First-principles data

We ran r²SCAN on YCoSn (P-62m) and found that its total magnetic moment per atom is 0.0 Bohr magnetons per atom.
When CrFe3Li3O8 (C2/m) is calculated with r2SCAN+U, the total magnetic moment per atom is 0.2 Bohr magnetons per atom.
When Ti3Cu3La3Sr6O20 (Cm) is calculated with r²SCAN, the total magnetic moment per atom is 0.0 Bohr magnetons per atom.
When V15TiO24 (P1) is calculated with r2SCAN+U, the total magnetic moment per atom is 0.1 Bohr magnetons per atom.
When LiBa3Re2O9 (P-3m1) is calculated with r²SCAN, the total magnetic moment per atom is 0.0 Bohr magnetons per atom.
When GaZn2NiBa (P4/mmm) is calculated with r²SCAN, the total magnetic moment per atom is 0.1 Bohr magnetons per atom.
When MgAlTiS4 (Imma) is calculated with r²SCAN, the total magnetic moment per atom is 0.0 Bohr magnetons per atom.
We ran r²SCAN on Ce2NaSe4 (I-42d) and found that its total magnetic moment per atom is 0.0 Bohr magnetons per atom.
When RuMnSr3O7 (I4mm) is calculated with r2SCAN+U, the total magnetic moment per atom is 0.0 Bohr magnetons per atom.
When PaLa2Li3Se6 (C2/m) is calculated with r2SCAN+rVV10, the total magnetic moment per atom is 0.0 Bohr magnetons per atom.
We ran r2SCAN+U on Mn6OF11 (Cm) and found that its total magnetic moment per atom is 0.5 Bohr magnetons per atom.
We ran r²SCAN on Hf2NbGa2 (P4/mbm) and found that its total magnetic moment per atom is 0.0 Bohr magnetons per atom.